Computed values

With HISS, we obtain for a regular Si atom (as a self-trapping site) near the interface of SiO2 on Si(001) (model 2) (z = 2.2 Å into a-SiO2 (z = 0 at interface 2), bonding neighbors: 4 O) (remark: one site in one model; shallow levels aren't counted) an equilibrium charge state for any Fermi level position in the Si gap of 0.00 e.